First-principles data

harmonic transition-state theory on optB88-vdW//rev-vdW-DF2 predicts that the reaction HCOOH* → CHOH* + O* on Ru(0001) precovered with 2.9 PF3 per nm² (1.02 nm² cell) (remark: the same calculation in rev-vdW-DF2 missed its lab check on clean surfaces' barriers; any barrier to entering the layer is left out) has a log10 of the reactive uptake coefficient at 300 °C, excluding site blocking by the layer of -2.9.
harmonic transition-state theory on rev-vdW-DF2 gives the elementary step Ta(CH$_3$)$_3$Cl$_2$* → Ta(CH$_3$)$_3$Cl* + Cl* on the Al termination of Al$_3$Ta(110) at 17.9 nm⁻² Ta precoverage (1.4 nm² cell) (remark: this method missed its lab check on clean surfaces' barriers; may be too fast, as any rise to the separated fragments isn't counted) a log10 of the reactive uptake coefficient per gas-surface collision at T = 300 °C of 0.0.
harmonic transition-state theory on RPBE//rev-vdW-DF2 gives the reaction Ni(iPr-dad)2* → Ni(iPr-dad)* + iPr-dad* on Ni/Si-terminated NiSi(111) precovered with 1.3 N(CH3)2 per nm² (1.54 nm² cell, iPr-dad: 1,4-diisopropyl-1,4-diazabutadiene) (remark: the barrier may be too high, as the path starts above the reactants' lowest state; any barrier to entering the layer is left out; DFT didn't follow the whole path; may be too fast, as any rise to the separated fragments isn't counted) a log10 of the reactive uptake coefficient at 300 °C, excluding site blocking by the layer of -28.4.
harmonic transition-state theory on optB88-vdW//rev-vdW-DF2 gives the reaction Rh(C2H4)2(Cp)* → Rh(C2H4)(Cp)* + C2H4* on Rh(111) precovered with 12.7 H per nm² (1.57 nm² cell) (remark: the same calculation in rev-vdW-DF2 missed its lab check on clean surfaces' barriers; any barrier to entering the layer is left out; only an estimate, as no saddle converged; may be too fast, as any rise to the separated fragments isn't counted) a log10 of the reactive uptake coefficient at 300 °C, excluding site blocking by the layer of -2.5.